At the PBEsol on HSE06 geometries level, an In–Ag defect pair (In$_\text{Zn}$–Ag$_\text{Zn}$) in B4 ZnO (charge +1, spin 1/2, about C1 symmetry, nucleus: Zn with 4 O at 1.96 to 1.99 Å, 3.06 Å from the atom with the most spin) shows a zinc-67 nuclear quadrupole coupling constant (NQCC) of 6.72 MHz and a Voronoi spin population of the atom of 0.010 electrons.